First-principles data

When 1T-SnSSe is calculated with PBE0@PBE, the computed Eg (direct) is 2.835 eV. When a neutral In vacancy (site 1 of 2) in In2GaP3 (space group P3m1) (24-atom cell, from the pure elements) is calculated with LDA (remark: doubtful: it includes the strain energy of another functional's geometry), the energy of formation is 4.00 eV. When zinc-blende aluminum monophosphide (space group #216) is calculated with PBE0, the computed band gap Eg is 3.02 eV. As measured, it has a band gap of 2.42 eV (298 K). We ran GGA-PBE on the (11-20) facet of ordered Mg0.25Cd0.25Zn0.5O (space group #156) (5.0 Å thick film) and found that its mean nearest-neighbour distance is 1.957 Å, its slab thickness between the outermost nuclei is 3.783 Å and its shortest interatomic distance is 1.892 Å. We ran rev-vdW-DF2 on Ga_Sn in ordered Sn0.5Ge0.5Se2 (space group #164) (1/4 substitution) and found that its average DOS within approximately ±0.4 eV of the Fermi level is 0.468 states/eV per atom. We ran GGA-PBE on the (0001) surface of D019 YAl3 (space group P63/mmc) (6.8 Å film) and found that its average DOS within approximately ±0.2 eV of the Fermi level is 0.476 states/eV per atom. We ran WC on Ba2Te3 (space group I41md) (remark: doubtful) and found that its computed band gap Eg is 0.00 eV. We ran PBE+D3(BJ) on MgGeBr6 (space group #146) (remark: doubtful) and found that its hole eff. mass (directional harmonic avg.) is 1.428 m_e. When the (100) facet of hafnium dioxide (space group #137) (3.6 Å thick film) is calculated with GGA-PBE, the surface energy γ is 0.82 J/m^2. When SiV2MoO10 (space group #81) is calculated with vdW-DF-C09, the ΔHf is -2.36 eV/atom. When the (0001) facet of t-tellurium (9.9 Å thick film) is calculated with GGA-PBEsol, the slab thickness between the outermost nuclei is 7.296 Å. When Va_Y^× in Y3TlP4 (space group #221) (32 atoms per supercell, pure elements as reference) is calculated with LDA (remark: doubtful: it includes the strain energy of another functional's geometry), the energy of formation is 5.64 eV.